First-principles data

[transition-state theory on r2SCAN+rVV10] dried a-SiO2 with strained, exposed Si sites and 1.4 free OH/nm², MoCl5 adsorbed on a full inhibitor layer of aniline (bound by aniline → C6H6N* + H*; 1.4 per nm²), 1.45 nm² of surface per supercell (remark: not checked against measurements; one patch of a glass that a learned potential made; the slab has a lower form; with estimated vibrations): Arrhenius activation energy for molecular desorption (400 °C) = 1.07 eV, log10 of the frequency factor for molecular desorption in s⁻¹ at 400 °C = 17.8, log10 of the molecular desorption rate constant in s⁻¹ at 250 °C = 7.5, log10 of the molecular desorption rate constant in s⁻¹ at 400 °C = 9.8, log10 of the molecular desorption rate constant in s⁻¹ at 550 °C = 11.3
[transition-state theory on ωB97M-V//r2SCAN+rVV10] amorphous Si3N4 with 4.3 NH2 and 4.3 NH per nm², bis(2,4-dimethylpentadienyl)ruthenium adsorbed on a full inhibitor layer of acetylacetone (enol) (bound by Hacac + NH2* → C5H7O2* + NH3; 3.4 per nm²), less one molecule per cell,, 1.16 nm² cell (remark: not checked against measurements; one patch of a glass that a learned potential made; the slab has a lower form; with estimated vibrations): Arrhenius activation energy for molecular desorption (250 °C) = 0.86 eV, log10 of the molecular desorption rate constant in s⁻¹ at 150 °C = 8.7, log10 of the molecular desorption rate constant in s⁻¹ at 250 °C = 10.7, log10 of the molecular desorption rate constant in s⁻¹ at 350 °C = 12.0
[transition-state theory on optB88-vdW//r2SCAN+rVV10] non-crystalline Al2O3 with 7.2 surface OH groups per square nanometer, (dimethylamino)trimethylsilane adsorbed, 1.11 nm² of surface per supercell (remark: not checked against measurements; one patch of a glass that a learned potential made; the slab has a lower form): Arrhenius activation energy for molecular desorption (250 °C) = 1.12 eV, log10 of the molecular desorption rate constant in s⁻¹ at 150 °C = 6.8, log10 of the molecular desorption rate constant in s⁻¹ at 250 °C = 9.4, log10 of the molecular desorption rate constant in s⁻¹ at 350 °C = 11.1, log10 of the molecular desorption rate constant in s⁻¹ at 450 °C = 12.3
[transition-state theory on rev-vdW-DF2//r2SCAN+rVV10] bare Ru(0001), RuO4 adsorbed on a full inhibitor layer of butylphosphonic acid (bound by BuPO3H2 → PC4H10O3* + ½ H2; 5.7 per nm²), 1.57 nm² cell (remark: not checked against measurements; each molecule is taken to wait as the bound ion; the adsorbed precursor is ionized, so this holds only at about one per cell; the reference layer relaxed to a lower form; with estimated vibrations): Arrhenius activation energy for molecular desorption (250 °C) = 0.89 eV, log10 of the molecular desorption rate constant in s⁻¹ at 150 °C = 4.8, log10 of the molecular desorption rate constant in s⁻¹ at 250 °C = 6.9, log10 of the molecular desorption rate constant in s⁻¹ at 350 °C = 8.2
[transition-state theory on optB88-vdW//r2SCAN+rVV10] clean W(110), MoCl5 adsorbed on a full inhibitor layer of trimethylamine (bound by NMe3 → C3H8N* + ½ H2; 3.4 per nm²), 1.48 nm² of surface per supercell (remark: not checked against measurements; with estimated vibrations): Arrhenius activation energy for molecular desorption (400 °C) = 3.42 eV, log10 of the molecular desorption rate constant in s⁻¹ at 250 °C = -14.3, log10 of the molecular desorption rate constant in s⁻¹ at 400 °C = -7.0, log10 of the molecular desorption rate constant in s⁻¹ at 550 °C = -2.3